Calculated properties

cubic Fe<sub>4</sub>GaS<sub>8</sub>(100) surface (space group F-43m), no spin | PBEsol | work function φ 5.11 eV
triclinic (NH<sub>4</sub>)<sub>2</sub>Rb<sub>3</sub>Al<sub>4</sub>TaF<sub>22</sub> (space group P1) | HSE06 | calculated energy band gap 6.52 eV
In3B4 (space group P-3m1) | r²SCAN | magnetization M 0.00 Bohr magnetons per atom
tetragonal SmCo₂Be₂ (space group I4/mmm), (1 0 3)-oriented surface | r²SCAN | work function φ 3.84 eV
trigonal Al<sub>2</sub>WO<sub>6</sub> (space group P321) | HSE06 | calculated energy band gap 4.05 eV
rhombohedral CsAgF<sub>6</sub> (space group R-3) | r2SCANh | formation energy -1.48 eV/atom
rhombohedral Na<sub>2</sub>Hg<sub>2</sub>Te<sub>3</sub> (space group R-3m) | optB86b-vdW | E<sub>exf</sub> 25.3 meV Å⁻²
orthorhombic Sr<sub>6</sub>CoRuSi (space group Cmcm) | r²SCAN | density 3.28 g cm⁻³ | cohesive energy (E<sub>coh</sub>) 3.05 eV/atom | D(E<sub>F</sub>) 0.47 per eV per atom
hexagonal YMn₃Cu₂ (space group P6/mmm) | r²SCAN | shear modulus G 44 GPa | elastic modulus (E) 113 GPa
CrVO4 (space group Pmn21) | r2SCAN+U | density 4.65 g cm⁻³
monoclinic CoPtGa<sub>2</sub>Te<sub>6</sub> (space group P2<sub>1</sub>/m) | r²SCAN | density 6.79 g cm⁻³ | E<sub>compound</sub> − E<sub>competing</sub> phases 10 meV atom⁻¹ | cohesive energy (E<sub>coh</sub>) 3.32 eV/atom | D(E<sub>F</sub>) 0.19 per eV per atom
ZrCo3Ge3 (space group Cmmm) | r²SCAN | magnetization M 0.02 Bohr magnetons per atom